zinc-blende BN, C-for-N substitution, net magnetization 0 μB (q = +1), 1 μB (q = 0); HISS (remark: such values missed their lab check); free-to-bound emission linewidth at 0 K (electron capture in charge state +1) 0.80 eV
clean Ge(111)-2×2 with adatoms, reaction GeH3Cl(g) → GeH3* + Cl* (dissociative adsorption; GeH3 goes to the Ge rest atom and Cl to the Ge adatom) at an adatom and the nearest rest atom (bare Ge and bare Ge), 1.66 nm² cell; r2SCAN+rVV10 (remark: this method missed its lab check on barriers); activation barrier from the adsorbed state 0.18 eV; saddle-point energy relative to the separated reactants -0.19 eV; reverse reaction barrier 1.24 eV; Ea,overall (largest energy increase from any state to a later one) 0.18 eV